1. vanadium aluminum carbide (V<sub>2</sub>AlC) [P6<sub>3</sub>/mmc], MAX phase, tensile loading along [10-10] under uniaxial-stress conditions: DFT (PBEsol) (remark: not checked against measurements) engineering tensile strain at peak stress 25 %
2. titanium aluminum nitride (Ti<sub>2</sub>AlN) [P6<sub>3</sub>/mmc], MAX phase, tensile loading along [0001] under uniaxial-stress conditions: DFT (PBEsol) (remark: not checked against measurements) engineering tensile strain at peak stress 20 %
3. zirconium carbide (ZrC) [Fm-3m], under uniaxial tension along [110], all other stress components relaxed: DFT (r2SCAN) (remark: not checked against measurements; in r2SCAN an instability sets in before the peak) engineering tensile strain at peak stress 30 %
4. nickel silicide (Ni<sub>3</sub>Si) [Pm-3m], L12-ordered, fully relaxed [110] tensile test: DFT (PBEsol) (remark: not checked against measurements; in r2SCAN an instability sets in before the peak) engineering tensile strain at peak stress 10 %
5. cobalt silicide (CoSi) [P2<sub>1</sub>3], B20 structure, [111] uniaxial tensile loading, lateral stresses relaxed to zero: RPBE (remark: not checked against measurements) engineering tensile strain at peak stress 25 %
6. NiAl3 [Pnma], cementite-type structure, axes c < a < b, in tension along [100], other stresses relaxed: DFT (r2SCAN) (remark: not checked against measurements) engineering tensile strain at peak stress 12.5 %
7. PtSi [Pnma], MnP-type structure, axes b < a < c, in tension along [010], other stresses relaxed: RPBE (remark: not checked against measurements; in r2SCAN the structure is unstable, or nearly so, even before it's strained; earlier instabilities weren't tested) engineering tensile strain at peak stress 15 %
8. Ni [Fm-3m], under uniaxial tension along [111], all other stress components relaxed: RPBE (remark: not checked against measurements; in PBEsol an instability sets in before the peak) engineering tensile strain at peak stress 25 %
9. zirconium silicide (ZrSi<sub>2</sub>) [Cmcm], C49 structure with c < a < b, stretched along [001], all other stresses fully relaxed: RPBE (remark: not checked against measurements; in r2SCAN an instability sets in before the peak) engineering tensile strain at peak stress 23.1 %
10. Sb<sub>2</sub>Te<sub>3</sub> [R-3m], tetradymite structure, uniaxial tension along [2-1-10], other stresses relaxed: rev-vdW-DF2 (remark: not checked against measurements; in r2SCAN+rVV10 an instability sets in before the peak) engineering tensile strain at peak stress 22.5 %
11. intermetallic TaAl<sub>3</sub> [I4/mmm], D0₂₂, uniaxial tension along [111], other stresses relaxed: DFT (r2SCAN) (remark: not checked against measurements; in r2SCAN an instability sets in before the peak) engineering tensile strain at peak stress 25 %
12. titanium silicide (TiSi<sub>2</sub>) [P6<sub>2</sub>22], C40 phase, under uniaxial tensile stress along [0001]: RPBE (remark: not checked against measurements; in r2SCAN an instability sets in before the peak) engineering tensile strain at peak stress 20 %